| compound | case | theory | result |
|---|---|---|---|
| the gas-phase ligand exchange Sc(Me-amd)Cp2 + Si2H6 → ScHCp2 + CH3NC(CH3)N(CH3)SiH2SiH3 | Me-amd: N,N'-dimethylacetamidinate | ωB97X-D3(BJ) | d(Sc–H) of the new bond in the first product 1.82 Å; Mayer bond order of the first product's new scandium–hydrogen bond 0.96; Hirshfeld charge of Sc in the first product 0.40 e; interatomic distance R(Si-N) of the newly created bond in the second product 1.77 Å; Mayer bond order of the second product's new silicon–nitrogen bond 1.12; net charge on the second product's reaction-site silicon from Hirshfeld population analysis 0.25 e |
| gaseous ScH(iPr)2⁺ | doublet, cation of: hydridodiisopropylscandium | ωB97X-D3(BJ) | distance from the scandium centre to a ligand hydrogen atom 1.794 Å; shortest central atom–ligand distance d(Sc–C) 2.061 Å; longest center-to-ligand Sc–C distance 2.408 Å; bond angle ∠(C–Sc–C) 122 °; min ∠C-Sc-H 118 °; maximum C-Sc-H angle 120 ° |